Crystal; Symmetry; Case; Theory; Maximum atom-resolved spin moment [μ_B]
NiBa; P63/mmc, no. 194; same cell size and shape as BaPt; r2SCAN meta-GGA; 0.000